Simulation summary

r²SCAN predicts that the 12 non-hydroxyl O atoms (those within 4 Å of the defect) at interstitial H (charge +1; as a hydroxyl; nearest metals Zn at 2.3 Å, Zn at 2.3 Å, Zn at 2.6 Å, Zn at 2.6 Å and Zn at 2.7 Å) in amorphous In-Zn oxide (In:Zn = 1:5) (remark: not checked against measurements; a learned potential made the glass; without the cell's charged background, about 0.2 eV higher per unit of positive charge) has a mean initial-state chemical shift in O 1s binding energy with respect to the same sites in the defect-free host of -0.05 eV.

r²SCAN predicts that the 14 O atoms (those within 4 Å of the defect) at an O vacancy (charge +2; the missing O was bonded to 3 In; nearest metals In at 2.7 Å, In at 2.7 Å, Ga at 2.8 Å, In at 2.9 Å and In at 3.2 Å) in amorphous indium-gallium oxide (1:1 In:Ga) (remark: not checked against measurements; a learned potential made the glass; without the cell's charged background, about 0.2 eV higher per unit of positive charge) has a mean initial-state chemical shift in O 1s binding energy with respect to the same sites in the defect-free host of 0.18 eV.

r²SCAN predicts that the 11 non-hydroxyl O atoms (those within 4 Å of the defect) at interstitial H (charge -1; as a hydroxyl; nearest metals Zn at 2.2 Å, Zn at 2.5 Å, Zn at 2.6 Å, In at 2.8 Å and In at 2.9 Å) in amorphous indium-zinc oxide (1:2 In:Zn) (remark: not checked against measurements; a learned potential made the glass; it may ionize in a larger cell; metals trap two of the electrons, and in HSE06 such forms are almost never as stable as charge +1; without the cell's charged background, about 0.2 eV higher per unit of positive charge) has a mean initial-state chemical shift in O 1s binding energy with respect to the same sites in the defect-free host of -0.10 eV.

r²SCAN predicts that the 13 non-hydroxyl O atoms (those within 4 Å of the defect) at interstitial H (charge +1; as a hydroxyl; nearest metals Ga at 2.4 Å, In at 2.6 Å, In at 2.7 Å, In at 2.8 Å and In at 3.1 Å) in amorphous In-Ga oxide (In:Ga = 3:1) (remark: not checked against measurements; a learned potential made the glass; without the cell's charged background, about 0.2 eV higher per unit of positive charge) has a mean initial-state chemical shift in O 1s binding energy with respect to the same sites in the defect-free host of 0.14 eV.

r²SCAN gives the 14 O atoms (those within 4 Å of the defect) at an O vacancy (charge 0; the missing O was bonded to 4 Ga; nearest metals Ga at 2.0 Å, Ga at 2.1 Å, Ga at 2.3 Å, Ga at 2.3 Å and Ga at 3.1 Å) in amorphous Ga2O3 (remark: not checked against measurements; a learned potential made the glass) a mean initial-state chemical shift in O 1s binding energy with respect to the same sites in the defect-free host of 0.04 eV.

r²SCAN gives the 23 non-hydroxyl O atoms (those within 4 Å of the defect) at an O vacancy with two H 2.1 and 4.1 Å away (charge +2; as one H on metal and a hydroxyl; the missing O was bonded to 1 In and 2 Ga; the metals nearest to the vacant site are Ga at 2.4 Å, In at 2.5 Å, Ga at 2.6 Å, In at 3.2 Å and In at 3.3 Å) in amorphous In-Ga-Zn oxide (In:Ga:Zn = 3:2:1) (remark: not checked against measurements; a learned potential made the glass; without the cell's charged background, about 0.2 eV higher per unit of positive charge) a mean initial-state chemical shift in O 1s binding energy with respect to the same sites in the defect-free host of 0.26 eV.

r²SCAN gives the 12 O atoms (those within 4 Å of the defect) at an O vacancy (charge 0; the missing O was bonded to 4 In; nearest metals In at 1.8 Å, In at 2.0 Å, In at 2.4 Å, In at 2.7 Å and In at 3.6 Å) in amorphous indium gallium zinc oxide with an atomic ratio of In:Ga:Zn = 4:1:1 (remark: not checked against measurements; a learned potential made the glass; it may ionize in a larger cell) a mean initial-state chemical shift in O 1s binding energy with respect to the same sites in the defect-free host of 0.05 eV.

r²SCAN predicts that the 16 O atoms (those within 4 Å of the defect) at an O vacancy holding one H (charge -1; as H on metal; the missing O was bonded to 3 In; nearest metals In at 1.8 Å, In at 2.1 Å, In at 2.7 Å, In at 3.5 Å and In at 3.6 Å) in amorphous indium-zinc oxide (2:1 In:Zn) (remark: not checked against measurements; a learned potential made the glass; it may ionize in a larger cell; metals trap two of the electrons, and in HSE06 such forms are almost never as stable as charge +1; without the cell's charged background, about 0.2 eV higher per unit of positive charge) has a mean initial-state chemical shift in O 1s binding energy with respect to the same sites in the defect-free host of -0.01 eV.

r²SCAN gives the 11 non-hydroxyl O atoms (those within 4 Å of the defect) at interstitial H (charge +1; as a hydroxyl; nearest metals Zn at 2.3 Å, Zn at 2.5 Å, Ga at 2.6 Å, Zn at 2.8 Å and Ga at 2.9 Å) in amorphous gallium-zinc oxide (1:2 Ga:Zn) (remark: not checked against measurements; a learned potential made the glass; includes a lasting rearrangement of the glass; without the cell's charged background, about 0.2 eV higher per unit of positive charge) a mean initial-state chemical shift in O 1s binding energy with respect to the same sites in the defect-free host of -0.02 eV.

r²SCAN predicts that the 14 O atoms (those within 4 Å of the defect) at an O vacancy holding one H (charge +1; as H on metal; the missing O was bonded to 4 Zn; nearest metals Zn at 1.9 Å, Zn at 1.9 Å, Zn at 1.9 Å, Zn at 2.2 Å and Ga at 3.4 Å) in amorphous indium gallium zinc oxide with an atomic ratio of In:Ga:Zn = 5:1:6 (remark: not checked against measurements; a learned potential made the glass; without the cell's charged background, about 0.2 eV higher per unit of positive charge) has a mean initial-state chemical shift in O 1s binding energy with respect to the same sites in the defect-free host of 0.05 eV.

r²SCAN gives the 11 O atoms (those within 4 Å of the defect) at interstitial H (charge -1; as H on metal; nearest metals Zn at 1.8 Å, Zn at 1.8 Å, Zn at 2.5 Å, Zn at 2.7 Å and In at 3.0 Å) in amorphous indium gallium zinc oxide with an atomic ratio of In:Ga:Zn = 1:1:2 (remark: not checked against measurements; a learned potential made the glass; usually not the lowest form at this charge; without the cell's charged background, about 0.2 eV higher per unit of positive charge) a mean initial-state chemical shift in O 1s binding energy with respect to the same sites in the defect-free host of -0.15 eV.

r²SCAN gives the 12 O atoms (those within 4 Å of the defect) at an O vacancy (charge +2; the missing O was bonded to 2 In and 2 Ga; nearest metals In at 2.1 Å, Ga at 2.2 Å, In at 2.2 Å, Ga at 2.5 Å and Ga at 3.7 Å) in amorphous indium-gallium oxide (2:1 In:Ga) (remark: not checked against measurements; a learned potential made the glass; without the cell's charged background, about 0.2 eV higher per unit of positive charge) a mean initial-state chemical shift in O 1s binding energy with respect to the same sites in the defect-free host of 0.35 eV.

r²SCAN predicts that the 16 O atoms (those within 4 Å of the defect) at an O vacancy with one H 2.1 Å away (charge -1; as H on metal; the missing O was bonded to 2 Ga and 1 Zn; the metals nearest to the vacant site are Ga at 1.6 Å, Zn at 1.9 Å, Ga at 1.9 Å, Ga at 2.7 Å and Zn at 3.4 Å) in amorphous indium gallium zinc oxide with an atomic ratio of In:Ga:Zn = 2:1:1 (remark: not checked against measurements; a learned potential made the glass; it may ionize in a larger cell; metals trap two of the electrons, and in HSE06 such forms are almost never as stable as charge +1; without the cell's charged background, about 0.2 eV higher per unit of positive charge) has a mean initial-state chemical shift in O 1s binding energy with respect to the same sites in the defect-free host of 0.05 eV.

r²SCAN predicts that the 14 O atoms (those within 4 Å of the defect) at an O vacancy holding one H (charge +1; as H on metal; the missing O was bonded to 1 In and 2 Ga; nearest metals Ga at 1.6 Å, Ga at 2.0 Å, In at 2.5 Å, Ga at 3.3 Å and Ga at 3.6 Å) in amorphous indium-gallium oxide (1:5 In:Ga) (remark: not checked against measurements; a learned potential made the glass; without the cell's charged background, about 0.2 eV higher per unit of positive charge) has a mean initial-state chemical shift in O 1s binding energy with respect to the same sites in the defect-free host of 0.21 eV.

r²SCAN gives the 12 O atoms (those within 4 Å of the defect) at an O vacancy (charge 0; the missing O was bonded to 1 In and 2 Ga; nearest metals Ga at 1.5 Å, In at 1.9 Å, Ga at 2.4 Å, In at 3.2 Å and Ga at 3.6 Å) in amorphous In-Ga oxide (In:Ga = 1:2) (remark: not checked against measurements; a learned potential made the glass) a mean initial-state chemical shift in O 1s binding energy with respect to the same sites in the defect-free host of -0.06 eV.

r²SCAN gives the 10 non-hydroxyl O atoms (those within 4 Å of the defect) at interstitial H (charge +1; as a hydroxyl; nearest metals Zn at 2.3 Å, Ga at 2.5 Å, Zn at 2.5 Å, In at 2.7 Å and Ga at 2.9 Å) in amorphous indium gallium zinc oxide with an atomic ratio of In:Ga:Zn = 2:1:2 (remark: not checked against measurements; a learned potential made the glass; without the cell's charged background, about 0.2 eV higher per unit of positive charge) a mean initial-state chemical shift in O 1s binding energy with respect to the same sites in the defect-free host of 0.02 eV.